Calculated properties

## Pt6Cu5 [P1, #1]
r2SCAN meta-GGA results
E_ads(C) from r2SCAN: 1.899 eV
r2SCAN Ead(CH3): 0.28 eV
r2SCAN adsorption energy of C relative to that of CH3: 1.62 eV

## sulvanite-type Cu3TaS4 [P-43m, #215]
r2SCAN meta-GGA results
enthalpy of formation: -0.7 eV per atom

## YFeB4 [Pbam]
r2SCAN meta-GGA results
calculated density: 5.43 g/cm³
energy above the lowest-energy combination of other phases: -21 meV/atom
cohesive energy Ec: 6.18 eV per atom
DOS at EF: 0.20 per eV per atom

## CrNb8Mo3O32 [P1, #1]
r2SCAN meta-GGA results
shear modulus G: 53 GPa
Young's modulus E: 140 GPa

## zincblende AlP, Si substituting for P
the study of a defect (r2SCAN, along one configuration coordinate) results
defect Huang-Rhys factor S: 7.9
room-temperature linewidth of the acceptor emission band: 0.36 eV

## LaCeNiPt [Amm2, #38]
r2SCAN meta-GGA results
remark: the magnetic order is undecided
magnetization M: 0.3 μB/atom

## YAuBi [F-43m, #216]
r2SCAN meta-GGA results
calculated density: 9.99 g/cm³
energy above the lowest-energy combination of other phases: 142 meV/atom
cohesive energy Ec: 3.97 eV per atom
DOS at EF: 0.65 per eV per atom

## GaSbO4 [Cmmm, #65]
r2SCAN meta-GGA results
calculated density: 6.56 g/cm³
energy above the lowest-energy combination of other phases: -99 meV/atom
cohesive energy Ec: 4.59 eV per atom
experiment: GaSbO4 (tetragonal, P42/mnm): density 6.57 g/cm³

## Ca7Mn(O2)8 [P1, #1]
r2SCAN0 results
magnetization M: 0.0 μB/atom

## D023-ZrGa3 [I4/mmm]
r2SCAN meta-GGA results
calculated density: 7.32 g/cm³
energy above the lowest-energy combination of other phases: -40 meV/atom
cohesive energy Ec: 4.07 eV per atom
DOS at EF: 0.21 per eV per atom

## (10-12) YHf2N3 surface [P-3m1, #164]
RPBE results
remark: on (10−12), with the saddle 0.32 eV below the gas
dissociative adsorption barrier of gas-phase H2O (RPBE): 0.00 eV

## Tl2CN2 [P-1, #2]
r2SCAN+rVV10 results
enthalpy of formation: 0.1 eV per atom

## SrPd2Ag3 [P6/mmm], (11-21) surface
r2SCAN meta-GGA results
vacuum work function: 3.8 eV

## ScNi4Si [Cmmm, #65]
r2SCAN meta-GGA results
atomic volume: 12 Å³ per atom

## MnFeB [Fmmm], (110) surface
r2SCAN meta-GGA results
vacuum work function: 3.9 eV

## Y4Cu4W7O29(SeO3) [P1, #1]
HSE06 hybrid DFT results
remark: the magnetic order is undecided
largest atom-resolved magnetic moment: 0.76 μ_B
spontaneous magnetization: 0.04 T
min(E_non-FM) − EFM: 0.0 meV per magnetic atom